Calculated properties

r2SCAN+rVV10 run on Ag₃PS₄(100)/Li₂CeN₂(0001) junction finished: interfacial work of separation = 0.76 J m-2, d_min (film–substrate) = 2.13 Å, interface dipole potential = 1.65 eV
r2SCAN+rVV10 run on Mg(0001)/CuAl₂(110) junction finished: interfacial work of separation = 1.66 J m-2, d_min (film–substrate) = 2.64 Å, ΔΦ (Mg relative to CuAl₂) = -0.52 eV
r2SCAN+rVV10 run on TiSb₂(110)/rhombohedral Ga₂O₃(011̄2) junction (remark: this method failed a lab check: work of separation) finished: interfacial work of separation = 1.59 J m-2
r2SCAN+rVV10 run on MgB₉N(101̄1)/BaO₂(110) junction finished: interfacial work of separation = 1.54 J m-2, d_min (film–substrate) = 1.46 Å, interface dipole potential = 2.80 eV